DFT results

* C<sub>6</sub>H<sub>14</sub>N<sub>4</sub>O<sub>6</sub> [P2<sub>1</sub>/c], biaxially strained by +1.5% in the (100) plane: SG4 (remark: doubtful) conduction-band effective mass 8.08 mₑ
* NbV<sub>2</sub>Si [Ama2], +1% biaxial (100) strain at constant perpendicular cell length: r2SCAN nearest-neighbor distance averaged over all atoms 2.468 Å, distance from vanadium to the closest atom in its first coordination shell 2.372 Å, longest V bond length in the first coordination shell 3.006 Å